First-principles data

* HfVSi8C10 [Cm]: PBE volume per atom 11.2 A^3/atom